First-principles data

Compound & Symmetry & Case & Functional & Remark & Result & measured \\
\hline
orthorhombic CsAgI2 & Pcca & - & r²SCAN+rVV10 & - & cell volume per atom 41.9 A^3/atom & - \\
monoclinic MnAg3In2 & Pm & - & GGA-PBEsol & - & cell volume per atom 17.9 A^3/atom & - \\
orthorhombic ordered In0.75Ga0.25N(2 1 0) surface & Pmn21 & - & r²SCAN+rVV10 & - & surface energy γ 1.70 J m-2 & - \\
monoclinic Ta29AsN50 & Cm & - & r²SCAN & - & mass density 9.79 g/cm^3; energy relative to competing phases 56 meV atom⁻¹; cohesive energy (E_coh) 7.09 eV/atom & - \\
rhombohedral La3AsSe3(12-32) surface & R3c & - & r²SCAN+rVV10 & - & surface energy γ 0.99 J m-2 & - \\
trigonal Hf3CoIrCuInSb2(0001) surface & P3m1 & non-spin-polarized & r²SCAN & may be polar & surface energy γ 1.79 J m-2 & - \\
rhombohedral Ca7Mg10Al16Te40 & R3 & - & r²SCAN & - & mass density 4.26 g/cm^3; energy relative to competing phases 55 meV atom⁻¹; cohesive energy (E_coh) 3.37 eV/atom & - \\
trigonal CsNaAgSb & P-3m1 & - & r²SCAN+rVV10 & - & compression modulus 19 GPa & - \\
monoclinic Ni2SiAs & P21/m & - & r²SCAN & - & enthalpy of formation -0.34 eV/atom & - \\
tetragonal LaAgSb2 & P4/nmm & neutral lanthanum vacancy defect, La-rich chemical potentials & r²SCAN & - & energy of formation 5.26 eV & - \\
triclinic CaMg15Ge16AsN31 & P1 & - & HSE06 & - & calculated band gap with SOC 3.18 eV & - \\
triclinic Zn16(O2)2(OH)15F13 & P1 & - & derived from HSE06, and from the study of self-trapping (r²SCAN, with the carrier's self-interaction removed), with any spin-orbit correction & - & calculated Eg (incl. any SOC shift) − STH level depth 1.29 eV & - \\
orthorhombic Cd2Cr3IrS8 & Pmma & - & r²SCAN & - & enthalpy of formation -0.91 eV/atom & - \\
orthorhombic ErAgSe2 & P212121 & - & HSE06 & 4f levels left out & calculated direct gap Eg^dir 2.03 eV; calculated band gap with SOC 2.01 eV & - \\
orthorhombic TiAlSi & Cmcm & - & r²SCAN & - & shear modulus 99 GPa; elastic modulus (E) 236 GPa & - \\
monoclinic BiO(NO3) & P21/c & - & optB86b-vdW & - & mass density 5.81 g/cm^3; energy relative to competing phases 17 meV atom⁻¹ & BiO(NO3) (phase not stated): density 4.93 g/cm³ (298 K) \\
monoclinic W2Mo7Se4S62 & C2 & - & HSE06+D3 & - & magnetization M 0.00 Bohr magnetons per atom & - \\
monoclinic Ti9Ta3Sn6C8 & Pm & - & r²SCAN & - & enthalpy of formation -0.75 eV/atom & - \\
cubic Nd3Ni6Si2(1 0 0) surface & Im-3m & non-spin-polarized & r²SCAN & - & surface energy γ 1.43 J m-2 & - \\
HfNi4Zn & F-43m & (331) surface, no spin & r²SCAN & - & surface energy γ 2.37 J m-2 & - \\
rhombohedral Ni3Se8 & R-3 & - & r²SCAN & - & cell volume per atom 19.4 A^3/atom & - \\
half-Heusler TiNiSn & F-43m & - & r²SCAN & - & mass density 7.27 g/cm^3; energy relative to competing phases -144 meV atom⁻¹; cohesive energy (E_coh) 4.78 eV/atom & density 7.14 g/cm³ (AgAsMg type, powder, X-ray density) \\
rhombohedral CuNb8Si2S16F6 & R3m & - & vdW-DF3-opt2 & - & enthalpy of formation -1.57 eV/atom & - \\
CsAg2Te2 & P4/mmm & no spin & r²SCAN & - & mass density 6.17 g/cm^3; N(EF) 0.303 per eV per atom & - \\
triclinic CsUV3O11 & P-1 & - & r²SCAN & - & compression modulus 61 GPa & - \\
LiAgAlBS4 & I-4 & - & r²SCAN & - & cell volume per atom 17.9 A^3/atom & - \\
tetragonal Sc5N7 & P4/mmm & - & r²SCAN+rVV10 & - & cell volume per atom 12.3 A^3/atom & - \\
tetragonal Cu3S2(1 0 1) surface & P-421m & - & r²SCAN & - & surface energy γ 0.47 J m-2 & - \\
tetragonal Bi2OSe2 & P4/nmm & - & r²SCAN+D4 & - & cell volume per atom 24.0 A^3/atom & - \\
rhombohedral Li2Zr5N6(0001) surface & R-3m & - & r²SCAN & - & surface energy γ 0.48 J m-2 & - \\
tetragonal Nb2In4Al & P4/mbm & slab: large & r²SCAN & +1.09 eV on another face & E_ads(H) − E_ads(N) (r2SCAN) 0.70 eV & - \\
TlAlO2 & R-3m & (01-15) surface & r²SCAN & - & surface energy γ 0.39 J m-2 & - \\